Within HSE06, C on Si's site next to P on Si's site in β-Si3N4 (P63/m) (remark: C_Si–P_Si(-5) can rearrange into a lower defect; C_Si–P_Si(-5) has rearranged away from the named sites; the host may rearrange around C_Si–P_Si(-5); C_Si–P_Si(-5) may not be converged; some electrons of C_Si–P_Si(-5) may be the host's own) is found to have a μ_spin(q = -5) of 0 Bohr magnetons.